HSE06 ΔSCF on r2SCAN geometries predicts that an O atom (of a hydroxyl; neighbours Ga at 1.92 Å (which has 5 O), Zn at 2.07 Å (4 O), In at 2.52 Å (5 O); H at 0.992 Å; 0.99 Å from the defect) at interstitial H (charge +1; as a hydroxyl; nearest metals Zn at 2.3 Å, Ga at 2.4 Å, Zn at 2.7 Å, In at 2.8 Å and Ga at 2.9 Å) in amorphous InGaZnO_x (In/Ga/Zn molar ratio 3/1/2) (remark: a learned potential made the glass; without the cell's charged background, about 0.2 eV higher per unit of positive charge) has a core-level O 1s binding-energy shift (relative to its element's mean in the defect-free film) of 1.50 eV.

HSE06 ΔSCF predicts that an O atom (bonded to 3 Ga at 1.83 to 1.93 Å; 2.2 Å into the β-Ga2O3 from the interface) in a stack of amorphous SiO2 on β-Ga2O3(010) (remark: atoms' shifts narrowly missed their lab check; one small model of the interface) has a core-level O 1s binding-energy shift (relative to the mean line inside the β-Ga2O3) of 0.00 eV.

HSE06 ΔSCF on r2SCAN geometries predicts that nitrogen replacing oxygen (N_O) in bixbyite In2O3 (space group Ia-3) (charge -1, atom: O with 4 In at 2.14 to 2.30 Å, 2.9 Å from the defect) (remark: such values missed their lab check) has a core-level O 1s binding-energy shift (relative to the perfect crystal) of -0.67 eV.

r2SCAN ΔSCF gives an O atom (neighbours Ga at 1.82 Å (which has 4 O), Zn at 1.94 Å (3 O), Zn at 1.96 Å (4 O); 2.62 Å from the defect) at interstitial H (charge -1; as H on metal; nearest metals Zn at 1.7 Å, Zn at 1.8 Å, Zn at 2.9 Å, In at 3.0 Å and Ga at 3.6 Å) in low-density a-InGaZnO4 model with ρ = 5.24 g·cm⁻³ (remark: not checked against measurements; a learned potential made the glass; usually not the lowest form at this charge; includes a lasting rearrangement of the glass; without the cell's charged background, about 0.2 eV higher per unit of positive charge) a core-level O 1s binding-energy shift (relative to its element's mean in the defect-free film) of -0.70 eV.

r2SCAN ΔSCF gives an oxygen divacancy (V_O–V_O) in beta-Ga2O3 (space group C2/m) (charge +2, on the O site with 3 Ga at 1.84 to 1.94 Å, atom: O with 4 Ga at 1.93 to 2.10 Å, 2.5 Å from the defect) (remark: such values missed their lab check) a core-level O 1s binding-energy shift (relative to the same site in the perfect crystal) of 1.04 eV, a core-level O 1s binding-energy shift (relative to the mean over O's sites in the perfect crystal) of 1.15 eV, an initial-state part of the O 1s shift (relative to the same site in the perfect crystal) of 1.16 eV and a final-state (screening) part of the O 1s shift (relative to the same site in the perfect crystal) of -0.12 eV.

HSE06 ΔSCF on r2SCAN geometries predicts that an O atom (neighbours Ga at 1.97 Å (which has 4 O), Ga at 1.99 Å (4 O), Zn at 2.11 Å (4 O), In at 2.30 Å (6 O); 2.21 Å from the defect) at an O vacancy (charge +2; the missing O was bonded to 1 In, 1 Ga and 1 Zn; nearest metals Ga at 2.1 Å, Zn at 2.1 Å, In at 2.3 Å, In at 3.7 Å and In at 3.8 Å) in amorphous InGaZnO_x (In/Ga/Zn molar ratio 2/1/1) (remark: not checked against measurements; a learned potential made the glass; without the cell's charged background, about 0.2 eV higher per unit of positive charge) has a core-level O 1s binding-energy shift (relative to its element's mean in the defect-free film) of 1.16 eV.

RPBE ΔSCF on r2SCAN+rVV10 geometries gives an O atom (in OH; bonded to H, and to Ta of the surface) of reacted acetylacetone (enol) (split into C5H7O (on Ta) and OH (on Ta)) on clean c-TaN(100) with a distorted structure (coverage = 0.65/nm2) (remark: not checked against measurements; the thin slab distorts; the surface is metastable, as it has a lower form; the slab is probably too thin, so it may be 0.4 eV off; other products may be lower) a core-level O 1s binding-energy shift (relative to O bonded to H and C in gaseous Hacac, after adding the adsorbate-free surface's work function) of -4.24 eV.

r2SCAN ΔSCF gives an O atom (of a hydroxyl; neighbours Zn at 1.95 Å (which has 4 O), Zn at 2.03 Å (4 O), In at 2.18 Å (5 O); H at 0.969 Å; 0.97 Å from the defect) at interstitial H (charge -1; as a hydroxyl; nearest metals Zn at 2.3 Å, Zn at 2.5 Å, In at 2.5 Å, In at 2.8 Å and Ga at 3.0 Å) in amorphous InGaZnO_x (In/Ga/Zn molar ratio 3/1/1) (remark: a learned potential made the glass; metals trap two of the electrons, and in HSE06 such forms are almost never as stable as charge +1; includes a lasting rearrangement of the glass; without the cell's charged background, about 0.2 eV higher per unit of positive charge) a core-level O 1s binding-energy shift (relative to its element's mean in the defect-free film) of 1.78 eV.